First-principles data

orthorhombic ordered In2P0.5As0.5Bi (space group #38) / r²SCAN / shear modulus (Hill average) 21.08 GPa / Young's modulus (Hill average) 54.97 GPa / Poisson's ratio (Hill average) 0.304 / longitudinal speed of sound in a polycrystal 3.449 km/s / transverse speed of sound in a polycrystal 1.830 km/s / elastic Debye temperature 190.9 K
tetragonal SnPd5Ge (space group #123) / r2SCAN+rVV10 / density of states within about 0.4 eV of the Fermi level 0.204 states/eV per atom
Cu3AuInSb (space group R3m) / GGA-PBEsol (remark: doubtful: the cell and its end members may not have kept one structure) / energy of mixing from Cu4InSb and Au4InSb in the F-43m structure -17.47 meV/atom
monoclinic Al2Ga5P7 (space group #8), P_Al× center (site 1 of 2), 42-atom simulation cell, with respect to the elemental phases / HSE (remark: doubtful: it includes the strain energy of another functional's geometry) / formation energy 3.72 eV
monoclinic Pt4Fe3Ti2 (space group #12) / HISS / net magnetic moment 1.05 μB per atom
Ta2PtSe6, Sn_Ta center in a sheet, 1-in-6 replacement / r2SCAN-L (remark: doubtful) / work function 5.40 eV
tetragonal ReCs3O4 (space group #121), (100) face, film 13.4 angstroms in thickness / GGA-PBEsol / ionization potential 2.87 eV
monoclinic PbLiBr3 (space group #11), Na_Li center, 1-in-6 replacement / r²SCAN / lattice constant a 7.327 Å / lattice constant b 4.474 Å / lattice constant c 10.20 Å / mean distance from the doped site to its 4 nearest neighbours 2.814 Å / change in volume per atom 2.236 %
monoclinic Ge2N2O (space group #8), Se_Ge center, 1-in-12 replacement / r²SCAN / calculated widest gap near the Fermi level 2.512 eV / calculated gap between filled and empty levels 2.512 eV
cubic PdV2 (space group #227), v_V× center, 24-atom cell, Pd-rich growth conditions / LDA (remark: doubtful: it includes the strain energy of another functional's geometry) / formation energy 1.19 eV
rhombohedral perovskite AlBiO3, vanadium-for-Al substitution, 7.14% V-doped / B3PW91 / calculated gap between filled and empty levels 3.182 eV / net spin moment of the cell 2 μB / largest spin moment on one atom 1.819 μB
trigonal Sn4AuPd6Cu (space group #164) / GGA-PBEsol (remark: without LO-TO splitting) / highest zone-center phonon frequency 189 cm⁻¹